Calculated properties

Within DFT-LDA, the (100) face of Al₅PAs₄ [Imm2] (t_film = 8.0 Å) is found to have an ionisation energy of 5.63 eV.
Sb₄Se₃Te₃ [C2/m] was studied in PET-OMAD-S (machine-learned potential), where its atomic volume equals 29.3 A^3/atom.
Within DFT-LDA, the (0001) face of α-rhodium(III) oxide (t_film = 9.2 Å) is found to have an ionisation energy of 5.32 eV.
Within DFT (PBEsol), S substituting for As in PtAs2 [Pa-3] (12.5% S) is found to have a calculated occupied-unoccupied gap of 0.000 eV.
Within r2SCAN meta-GGA, Mn on the Li site (Mn_Li) (site 1 of 2) in TiNb₃Li₄ [R3̄m] (1-in-16 doping, with -1% equibiaxial strain parallel to (111)) is found to have a density of states within about 0.4 eV of the Fermi energy of 0.566 states/eV per atom.
Within DFT (PBEsol), SnSi₂CGe₂ [Imm2] is found to have a unit-cell edge length a of 3.626 Å, a b-axis length of 3.844 Å, a unit-cell edge length c of 16.47 Å, a density of 4.807 g/cm^3, a ⟨d_NN⟩ of 2.231 Å and a shortest interatomic distance d_min of 2.034 Å.
Within HSE06@PBE, the (0001) face of β-silicon nitride (t_film = 7.3 Å) is found to have a calculated band-gap energy of 3.27 eV. As measured, bulk Si3N4 (amorphous) has a band gap of 5.0 eV (stoichiometric).
Within DFT (PBE), the (110) face of L10 NiPt [P4/mmm] (t_film = 7.7 Å) is found to have a density of states within about 0.2 eV of the Fermi energy of 1.628 states/eV per atom, a degree of spin polarisation around E_F of -53.93 % and a maximum local spin moment of 0.798 μ_B.
Within DFT-LDA, Ti2N2ClBr [R3m] is found to have an atomic volume of 14.7 A^3/atom.
Within DFT (PBEsol), PdSeS [Pca2₁] is found to have a unit-cell edge length a of 7.565 Å, a b-axis length of 5.703 Å, a unit-cell edge length c of 5.599 Å, a density of 5.979 g/cm^3, a ⟨d_NN⟩ of 2.276 Å and an average distance between Se and its 3 nearest neighbours of 2.374 Å.
Within DFT (PBE), Zr₂CN [R3̄m] is found to have a unit-cell edge length a of 3.292 Å and a unit-cell edge length c of 16.14 Å.
Within MEAM (force field), PdNi₄ [R3̄m] is found to have an arithmetic mean of the Voigt and Reuss shear moduli of 78.52 GPa, a modulus of elasticity (Hill average) of 206.7 GPa, a C11 of 320.6 GPa, a C12 of 137.6 GPa, a C13 of 111.8 GPa and a C33 of 323.0 GPa.